Computed values

PET-MAD gives O2SZn (P-1, No. 2) a rise of pressure for each kelvin at fixed volume and 300 K by a learned potential of 0.74 MPa/K. PET-OMAD gives dihafnium silicide (Hf2Si) (I4/mcm, No. 140) a rise of pressure for each kelvin at fixed volume and 300 K by a learned potential of 3.74 MPa/K. PET-OMAD gives SrS3 (Pc) a rise of pressure for each kelvin at fixed volume and 300 K by a learned potential of 1.76 MPa/K.